Calculated properties

crystal & space group & system & theory & remark & ΔE_sub [eV] \\
\hline
tetragonal Ga4Pt4Ca3 & I-42m, No. 121 & Ga-site Hg, 1 of 12 replaced & GGA-PBEsol & - & 1.16 \\
wurtzite ZnSe & P63mc, No. 186 & Zn-site C, 1 of 18 replaced & r²SCAN & - & 6.57 \\
monoclinic B5N3As2 & Cm, No. 8 & As-site Te (site 1 of 2), 1 of 6 replaced & r²SCAN & - & 4.65 \\
orthorhombic MgP2 & Cmce, No. 64 & P-site Sb (3-fold site), 1 of 48 replaced & PBEsol+D3(BJ) & doubtful: it includes the strain energy of another functional's geometry & 1.03 \\
B-type Sc2O3 & C2/m & Na substituting for Sc (site 3 of 3), 1 in 12 & vdW-DF-cx & doubtful: it includes the strain energy of another functional's geometry & 9.16 \\
Sr2CaLaIr & P4/mmm & Ni substituting for Ir, 1 in 6 & PET-OMat-S (machine-learned potential) & - & 0.87 \\
monoclinic Ga2Ag2STe3 & C2, No. 5 & Te-site As (site 1 of 2), 1 of 12 replaced & r2SCAN+D4 & doubtful: it includes the strain energy of another functional's geometry & 0.97 \\
MgCuVO4 & Cmcm & Cl substituting for O (4-fold site), 1 in 16 & r²SCAN & - & 2.72 \\
orthorhombic Al2SrTe4 & Cccm, No. 66 & Al-site Sn, 1 of 8 replaced & BEEF-vdW & doubtful: it includes the strain energy of another functional's geometry & 1.25 \\
ZrSnS2Se2 & P3m1 & As substituting for S (next to 3 Zr), 1 in 8 & vdW-DF-cx & doubtful: it includes the strain energy of another functional's geometry & 2.63 \\
CsRb2MgBr5 & Immm & Ba substituting for Rb, 1 in 8 & MACE-MPA-0 (machine-learned potential) & - & -1.01 \\
hexagonal AlRbPH & P63mc, No. 186 & P-site Si, 1 of 18 replaced & LDA & doubtful: it includes the strain energy of another functional's geometry & 2.58 \\